{"formula": "Al₂AuTa₃C", "sg": "No. 227", "xc": "DFT-r2SCAN", "mean specific surface energy of the Wulff polyhedron [J/m2]": 2.36, "flatness of the equilibrium crystal shape": 1, "elongation of the Wulff shape": 1, "sphericity Ψ of the equilibrium particle shape": 0.97, "E_f of a 5 nm nanoparticle [eV/atom]": -0.291}